Computed values

Q: What does r2SCAN give for Pd2SbTe (P-6m2)?
A: The theoretical density is 9.03 g/cc, the decomposition energy ΔE_d (compound minus competing phases) is 7 meV/atom, the cohesion energy is 3.65 eV atom⁻¹ and the density of states at the Fermi energy is 0.49 per eV per atom.

Q: What does r²SCAN+rVV10 give for ordered CdTe0.25S0.75 (P-43m)?
A: The theoretical density is 5.14 g/cc, the decomposition energy ΔE_d (compound minus competing phases) is 33 meV/atom and the cohesion energy is 2.80 eV atom⁻¹.

Q: What does r2SCAN give for V2MgO5 (Cmcm)?
A: The theoretical density is 3.40 g/cc and the cohesion energy is 5.89 eV atom⁻¹.

Q: What does r²SCAN+rVV10 give for SrCd2Cl6 (Pbcn)?
A: The theoretical density is 3.81 g/cc, the decomposition energy ΔE_d (compound minus competing phases) is 19 meV/atom and the cohesion energy is 3.30 eV atom⁻¹.

Task: estimate the r2SCAN result for Pd13Li3 (Amm2).
Answer: theoretical density 10.06 g/cc, decomposition energy ΔE_d (compound minus competing phases) 44 meV/atom, cohesion energy 3.81 eV atom⁻¹ and density of states at the Fermi energy 1.14 per eV per atom

Task: estimate the r2SCAN result for NbTiHf2O (P4/mmm) (NSP calculation).
Answer: theoretical density 10.29 g/cc, cohesion energy 6.42 eV atom⁻¹ and density of states at the Fermi energy 0.521 per eV per atom

Q: What does r²SCAN+rVV10 give for ZnCuAgGeTe4 (I-4)?
A: The theoretical density is 6.00 g/cc, the decomposition energy ΔE_d (compound minus competing phases) is 3 meV/atom and the cohesion energy is 3.06 eV atom⁻¹.

Task: estimate the r2SCAN result for zircon-type samarium vanadate.
Answer: theoretical density 5.23 g/cc and decomposition energy ΔE_d (compound minus competing phases) -233 meV/atom

Task: estimate the r²SCAN+rVV10 result for PaScRu2 (Fm-3m).
Answer: theoretical density 10.93 g/cc, cohesion energy 6.64 eV atom⁻¹ and density of states at the Fermi energy 0.797 per eV per atom

Q: What does r2SCAN give for FeMo24W7 (Fm-3m)?
A: The theoretical density is 12.11 g/cc, the decomposition energy ΔE_d (compound minus competing phases) is 22 meV/atom, the cohesion energy is 6.09 eV atom⁻¹ and the density of states at the Fermi energy is 0.50 per eV per atom.

Task: estimate the r2SCAN result for BiCu4P10 (R3m).
Answer: theoretical density 4.66 g/cc, decomposition energy ΔE_d (compound minus competing phases) 23 meV/atom, cohesion energy 3.58 eV atom⁻¹ and density of states at the Fermi energy 0.20 per eV per atom

Task: estimate the r2SCAN result for La2NiO4 (P42/ncm).
Answer: theoretical density 7.01 g/cc, decomposition energy ΔE_d (compound minus competing phases) -5 meV/atom and cohesion energy 6.38 eV atom⁻¹
When La2NiO4 (Fmmm) is measured, the density is 7.02 g/cm³ (powder, 298 K, from literature cell parameters, X-ray density).

Task: estimate the r²SCAN+rVV10 result for Tl4Zn3F10 (I4/mmm).
Answer: theoretical density 7.92 g/cc, decomposition energy ΔE_d (compound minus competing phases) 0 meV/atom and cohesion energy 3.69 eV atom⁻¹

Task: estimate the r2SCAN result for PtYAs (P63/mmc).
Answer: theoretical density 9.84 g/cc, decomposition energy ΔE_d (compound minus competing phases) -31 meV/atom, cohesion energy 5.60 eV atom⁻¹ and density of states at the Fermi energy 0.23 per eV per atom

Task: estimate the r²SCAN+rVV10 result for calcium tungstate (CaWO4) (I41/a).
Answer: theoretical density 6.24 g/cc, decomposition energy ΔE_d (compound minus competing phases) -135 meV/atom and cohesion energy 6.58 eV atom⁻¹
In the lab, it shows a density of 6060 kg/m³.

Task: estimate the r²SCAN+rVV10 result for ZnCaTeSe (R3m).
Answer: theoretical density 4.08 g/cc, decomposition energy ΔE_d (compound minus competing phases) 234 meV/atom and cohesion energy 3.48 eV atom⁻¹